First-principles data

According to DFT-r2SCAN, Ba2CuWO6 (No. 139) (at 300 kelvin) has a median free path (heat carriers) of 17 nm, a median speed (heat carriers) of 2.6 km/s and a median lifetime (heat carriers) of 6.7 ps.
At the r2SCAN+rVV10 level, NaI (No. 225) (at 300 kelvin) shows a median free path (heat carriers) of 19 nm, a median speed (heat carriers) of 1.4 km/s and a median lifetime (heat carriers) of 14 ps.
According to DFT-r2SCAN, Cu2Cr3HfSe8 (No. 166) (at 600 kelvin) has a median free path (heat carriers) of 60 nm, a median speed (heat carriers) of 2.1 km/s and a median lifetime (heat carriers) of 21 ps.
According to r2SCAN+rVV10, KMgIrCl6 (No. 163) (at 300 kelvin) has a median free path (heat carriers) of 13 nm, a median speed (heat carriers) of 1.9 km/s and a median lifetime (heat carriers) of 6.3 ps.
According to DFT-r2SCAN, Sr2Cu2ZrSe5 (C2/m) (at 300 K) has a median free path (heat carriers) of 8.1 nm, a median speed (heat carriers) of 1.9 km/s and a median lifetime (heat carriers) of 3.9 ps.
According to r2SCAN+rVV10, CaSc2Se4 (No. 10) (at 600 kelvin) has a median free path (heat carriers) of 10 nm, a median speed (heat carriers) of 2.2 km/s and a median lifetime (heat carriers) of 4.9 ps.
According to DFT-r2SCAN, CuCo4AlSe8 (No. 216) (at 300 kelvin) has a median free path (heat carriers) of 110 nm, a median speed (heat carriers) of 2.7 km/s and a median lifetime (heat carriers) of 43 ps.
According to r2SCAN+rVV10, Y2Te3 (Fddd) (at 300 K) has a median free path (heat carriers) of 73 nm, a median speed (heat carriers) of 1.7 km/s and a median lifetime (heat carriers) of 34 ps.
According to DFT-r2SCAN, SrCaGaGeN (No. 11) (at 600 kelvin) has a median free path (heat carriers) of 17 nm, a median speed (heat carriers) of 2.6 km/s and a median lifetime (heat carriers) of 5.4 ps.
According to r2SCAN+rVV10, TlBiS2 (No. 166) (at 300 kelvin) has a median free path (heat carriers) of 4.1 nm, a median speed (heat carriers) of 1.6 km/s and a median lifetime (heat carriers) of 4.2 ps.
At the r2SCAN+U level, Mg2MnF6 (No. 162) (at 300 kelvin) shows a median free path (heat carriers) of 21 nm, a median speed (heat carriers) of 3.0 km/s and a median lifetime (heat carriers) of 6.1 ps.
According to DFT-r2SCAN, face-centered cubic Ni (at 600 kelvin) has a median free path (heat carriers) of 8.8 nm, a median speed (heat carriers) of 2.7 km/s and a median lifetime (heat carriers) of 2.6 ps.